Sc4Ir3Pd [P4/mmm]; DFT-r2SCAN; ρλ along the worst axis: 19.8 ×10⁻¹⁶ Ω m²